Rh thermal ALD process RhF6/CH3CH2I/H2 on Rh(111), doses: 10 Pa for 2 s then 100 Pa for 10 s then 100 Pa for 10 s, with 5 s purges / a mean-field microkinetic model on optB88-vdW//rev-vdW-DF2 (worse than guessing on published processes) (remark: this model missed its lab check; saturation is unsure, as dense layers rebuild the surface; self-limited growth) / net Rh growth per cycle (100 °C): 3.6 atoms/nm² / net Rh growth per cycle (300 °C): 0.55 atoms/nm² / net Rh growth per cycle (400 °C): 0.77 atoms/nm²